Simulation summary

When Ag8Ti in I4/mmm is calculated with r2SCAN-L, the density of states within about 0.2 eV of the Fermi level is 0.570 states/eV per atom, the spin polarisation near the Fermi level is 27.16 % and the largest spin moment on one atom is 1.224 μB. We ran LDA on A15 PtMo3 in Pm-3n (under 20 GPa pressure) and found that its density of states within about 0.2 eV of the Fermi level is 0.879 states/eV per atom. When Ag5Au3 in Amm2 is calculated with r2SCAN, the density of states within about 0.2 eV of the Fermi level is 0.279 states/eV per atom. When TaYGe in I4/mmm is calculated with MS2, the density of states within about 0.2 eV of the Fermi level is 0.998 states/eV per atom. When 3R-NbS2 is calculated with r2SCAN+D3(BJ), the density of states within about 0.2 eV of the Fermi level is 0.920 states/eV per atom and the mean Fermi velocity is 2.197 10⁵ m/s. We ran r2SCAN on NiTiGe in P-62m (under 10 GPa pressure) and found that its density of states within about 0.2 eV of the Fermi level is 0.573 states/eV per atom. We ran r2SCAN on OsMoTa2 in Fm-3m ((111)-plane biaxial strain: +4.5%) and found that its density of states within about 0.2 eV of the Fermi level is 0.206 states/eV per atom, its mean Fermi velocity is 4.754 10⁵ m/s, its energy relative to the unstrained cell is 87.57 meV/atom and its mean in-plane stress, positive in tension is 18.27 GPa. We ran PBEsol on Sn2Pd2Nd in I4/mmm (at the lattice parameters of NdPd2Ge2) and found that its density of states within about 0.2 eV of the Fermi level is 1.442 states/eV per atom, its spin polarisation near the Fermi level is 57.80 % and its largest spin moment on one atom is 3.038 μB. When Al3Cu2 in P-3m1 ((10-10)-plane biaxial strain: -0.8%) is calculated with r2SCAN+D3(BJ), the density of states within about 0.2 eV of the Fermi level is 0.212 states/eV per atom. When V2Ti3N4 in C2/m (under 16 GPa pressure) is calculated with LDA, the density of states within about 0.2 eV of the Fermi level is 0.263 states/eV per atom. We ran PBEsol on Al5RuCu4 in P4/mmm and found that its density of states within about 0.2 eV of the Fermi level is 0.217 states/eV per atom, its shear modulus (Hill average) is 67.31 GPa, its Young's modulus (Hill average) is 174.9 GPa, its elastic constant C11 is 198.9 GPa, its elastic constant C12 is 122.0 GPa and its elastic constant C13 is 112.8 GPa. When PtIrSr2 in R3m is calculated with HSE06, the density of states within about 0.2 eV of the Fermi level is 0.377 states/eV per atom and the mean Fermi velocity is 6.159 10⁵ m/s.